Computed values

compound, symmetry, system, method, share of the lattice thermal conductivity that is tunnelling between modes at 300 K by the Boltzmann equation in a learned potential [%], share of the heat-carrying phonons' scattering that is by four-phonon collisions at 300 K by the Boltzmann equation in a learned potential [%], free path beyond which half of the heat is carried at 300 K by the Boltzmann equation in a learned potential [nm], lattice thermal conductivity along a at 300 K by the Boltzmann equation in a learned potential [W/(m K)], lattice thermal conductivity along b at 300 K by the Boltzmann equation in a learned potential [W/(m K)], lattice thermal conductivity along c at 300 K by the Boltzmann equation in a learned potential [W/(m K)]
zinc orthosilicate, "Pnma, #62", temperature: 300, "Boltzmann equation in PET-MAD, on a structure that the potential relaxed and DFT didn't", 20.94, 10.7, 8.6, 1.39, 2.74, 3.14